A vacancy of Si in ZrSiO4 (space group I41/amd) (charge -1, spin 1/2, about C1 symmetry, nucleus: O with 1 O at 1.31 Å, part of the defect and with the most spin) was studied in HSE (remark: the state is in doubt), where its ¹⁷O principal hyperfine coupling constant (smallest in magnitude) equals 56.0 MHz, its ¹⁷O principal hyperfine coupling constant (middle by magnitude) equals 58.2 MHz, its largest-magnitude principal value of the ¹⁷O hyperfine tensor equals -289 MHz and its core-polarisation term of the isotropic ¹⁷O HFCC equals 96.2 MHz.

B1-phase Al0.67Sc0.33N with Mg occupying 2.08% and Hf occupying 2.08% of cation sites (stress-free, Al30Sc16HfMgN48 SQS supercell, one configuration) was studied in HSE06 on r2SCAN+rVV10 geometries (remark: not checked against measurements), where its E_VBM − E_VBM(wurtzite), aligned at the anions equals 1.06 eV and its lowest unoccupied level relative to that of the wurtzite phase, aligned at the anions equals -1.11 eV.

an isolated pair of neutral Cl and Bi atoms (lowest electronic state found, positive if the Bi end is positive) was studied in scalar-relativistic r2SCAN, where its dipole moment at R = 0.7 Å equals -1.23 D, its dipole moment at R = 0.8 Å equals -0.23 D, its dipole moment at R = 0.9 Å equals -0.14 D, its dipole moment at R = 1 Å equals -0.59 D, its dipole moment at R = 1.1 Å equals -1.22 D and its dipole moment at R = 1.2 Å equals -1.79 D.

The reaction Ru(tmm)(CO)3 → Ru(tmm)(CO)2* + CO* (Ru(tmm)(CO)3 = tricarbonyl(trimethylenemethane)ruthenium) at a full inhibitor layer of hexanethiol (bound by HexSH → C6H13S* + ½ H2; 5.6 per nm²) on bare (100) face of TiN (A = 1.78 nm² per cell) was studied in r2SCAN+rVV10 (remark: not checked against measurements; from a constrained structure, not a true saddle; its electronic state is in doubt; other bonds change too), where its activation barrier from the adsorbed state equals 7.22 eV.

atomic O adsorbed on amorphous SiO2 with 2.1 OSiMe3 and 2.1 OH per nm² (θ = 0.69 nm⁻²) was studied in r2SCAN+rVV10 (remark: distant slab atoms move, so it may depend on the cell's size; one small patch, and a learned potential made the glass; the surface is metastable, as it has a lower form; at best metastable, as a reacted form is lower in r2SCAN+rVV10; a bond of the surface opens), where its shortest bond length between an O atom of the adsorbate and an Si atom of the surface equals 1.68 Å and its shortest bond length between adsorbate O and surface O equals 1.48 Å.

a free-standing (110) film of 8 cation layers cut from cubic (fluorite, Fm-3m) CeO2 (in-plane lattice relaxed, with areas as cut, bare) was studied in r2SCAN+rVV10 (remark: not checked against measurements), where its out-of-plane distance between metal-ion layers 1 and 2, numbered from each free surface and averaged over the two equals 1.689 Å, its out-of-plane distance between metal-ion layers 2 and 3, numbered from each free surface and averaged over the two equals 2.067 Å, its out-of-plane distance between metal-ion layers 3 and 4, numbered from each free surface and averaged over the two equals 1.885 Å and its out-of-plane distance between metal-ion layers 4 and 5, numbered from each free surface and averaged over the two equals 1.984 Å.

A C atom (bonded to 3 H and Al; one of 2 alike) of intact adsorbed AlMe2(OiPr) on Mo(110), with half a layer of O in threefold hollows (2×1) (coverage 0.89 per nm²) was studied in r2SCAN ΔSCF on r2SCAN+rVV10 geometries (remark: not checked against measurements; at best metastable, as a reacted form is lower), where its initial-state part of the C 1s shift (relative to C bonded to 3 H and Al in gaseous AlMe2(OiPr), after adding the adsorbate-free surface's work function) equals 0.38 eV.

one N atom replacing one O atom in a-InGaZnO4 (at an O site originally bonded to Ga at 1.93 Å, Zn at 1.95 Å, Ga at 1.97 Å, Fermi level at the conduction band minimum, against ½N2 and ½O2) was studied in DD-PBE0 (remark: a learned potential made the glass; not checked against measurements, and a related check on crystals missed; a single hole may be bound too weakly; one site in one model), where its charged-state formation energy (q = 0) equals 4.42 eV.

the RuH(PF3)2_ads → Ru(PF3)2_ads + H_ads step on the Ru/Si-terminated surface of CsCl-type RuSi(110) was studied in harmonic transition-state theory on rev-vdW-DF2 (remark: this method missed its lab check on barriers), where its log₁₀ of the forward rate constant kf (s⁻¹) at 200 °C equals 7.4, its log₁₀ of the forward rate constant kf (s⁻¹) at 300 °C equals 8.4, its log₁₀ of the forward rate constant kf (s⁻¹) at 400 °C equals 9.2 and its log10(k_rev/s⁻¹) at 300 °C, per site at unit coverages equals 10.2.

the vapor-phase conversion of IrH(CO)3 into IrH2Cl(CO)3 via HCl oxidative addition was studied in PBE0-D3(BJ)//ωB97X-D3(BJ) (remark: the same calculation in ωB97M-V missed its lab check on transition metals' reaction enthalpies), where its heat of reaction ΔH at 298 K equals -81.2 kJ mol⁻¹.

Within transition-state theory on optB88-vdW//r2SCAN+rVV10, the reaction RuO4 → RuO3* + O* (with further changes of bonds, opening one of the surface's Si-Si bonds, with one of its O inserted into a bond of the surface) on Si(100)-(2×1):H with one H per dimer atom (lateral cell area 1.18 nm², under 10 Pa of gas) (remark: r2SCAN+rVV10 missed its lab check on sticking probabilities; a higher saddle may lie on the way; a lower, reacted state exists; a spin crossing wasn't calculated; a structure isn't fully relaxed; an electron probably moves on adsorption; an unconfirmed saddle; other bonds change too; the path was followed in a higher electronic state; with estimated vibrations) is found to have a common logarithm of the net per-site reaction rate in s⁻¹ at 150 °C, competition from other reactions ignored of 4.3, a common logarithm of the net per-site reaction rate in s⁻¹ at 250 °C, competition from other reactions ignored of 4.3, a common logarithm of the net per-site reaction rate in s⁻¹ at 350 °C, competition from other reactions ignored of 4.2 and a common logarithm of the net per-site reaction rate in s⁻¹ at 450 °C, competition from other reactions ignored of 4.2.

Within DLPNO-CCSD(T)/CBS//B3LYP-D4 plus ωB97M-V/SMD solvation, the attack of OH⁻ in water that cleaves the In–N bond of [In(OH)3–NH2]⁻ (an anionic cluster modeling InN in an alkaline environment) (reactants plus 3 explicit H2O, etchant conc. 1 M, hydrolysis route) (remark: this method missed its lab check; the change with temperature is unreliable; continuum solvation is poor at so high a charge; the metal has fewer neighbors than in many solids, so may react far more easily than its film; the metal may hold too few waters; ωB97M-V's barriers on metals are below measured ones) is found to have a log10(k_Eyring/s⁻¹) per bond at 80 °C with 1 mol/L etchant of 9.9.

gallium- and tantalum-doped TiO2 anatase (1 Ga and 1 Ta in place of titanium in 8 formula units) (lowest-energy configuration found, relaxed to zero stress, space group P-42m) was studied in LDA (remark: not checked against measurements), where its calculated band gap Eg equals 2.2 eV.

Within harmonic transition-state theory on r2SCAN+rVV10//rev-vdW-DF2, the reaction RhCl3* + BH2* → RhCl2* + BH2Cl* on Rh(111) (remark: the same calculation in rev-vdW-DF2 missed its lab check on barriers; the slab's lower magnetic state isn't used) is found to have a log₁₀(k1/s⁻¹), forward step, per site with θ = 1 for each adsorbed reactant, T = 200 °C of 7.1, a log₁₀(k1/s⁻¹), forward step, per site with θ = 1 for each adsorbed reactant, T = 300 °C of 7.9, a log₁₀(k1/s⁻¹), forward step, per site with θ = 1 for each adsorbed reactant, T = 400 °C of 8.6 and a log10(k_rev/s⁻¹) at 300 °C, per site at unit coverages of 8.8.

Arsenic-site bromine in zincblende GaAs (space group F-43m) (at the chemical-potential limit giving the lowest formation energy, Δμ(Br) = -1.31 eV, Δμ(As) = -0.9 eV (elemental references)) was studied in r2SCAN with HSE06 band edges (remark: not checked against measurements), where its ΔEf(q = +2) with the Fermi energy at the VBM equals 0.30 eV, its ΔEf(q = 0) with the Fermi energy at the VBM equals 2.85 eV and its defect formation energy at mid-gap equals 1.66 eV.

The reaction B-O + H2 → B-H + H-O of one molecule with one B-O bond in borophosphosilicate glass (Si28B6P4O75, B:P:Si = 3:2:14) (one typical site, d(B–O) = 1.35 Å, ∠B–O–Si = 142°, attacked B coordination 3 O, leaving O coordination 1 B + 1 Si) was studied in PBE0-D3(BJ) on r2SCAN+rVV10 geometries (remark: not checked against measurements; the glass is a bond-switching model), where its ΔE(free molecule + empty glass → pre-reaction complex) equals -0.12 eV.